formula  system  method  remark  ground-state Bader charge of Ru [e]  Bader charge on Ru in the core-hole state, including the charge of the hole [e]
bare Ru(0001)  surface Ru atom (bonded to 9 Ru, and to O and C of the adsorbate; level with the adsorbate-free surface's top heavy atom; one of 2 alike) beside the adsorbed product of the step Ru(dmbd)(CO)3 → Ru(dmbd)(CO)2* + CO* (dmbd = 2,3-dimethylbutadiene), coverage 0.99 per nm²  r2SCAN on r2SCAN+rVV10 geometries  the product may have lower forms  0.18  -0.11
bare RuAl(110)  surface Ru atom (bonded to 6 Al and 4 Ru, and to 2 Cl of the adsorbate; 0.2 Å above the adsorbate-free surface's top heavy atom) beside reacted NbCl5 (split into Cl3Nb (on Al and Ru) and 2 × Cl (on Al and Ru)), coverage 1.00 per nm²  r2SCAN on r2SCAN+rVV10 geometries  other products may be lower  -1.16  -1.07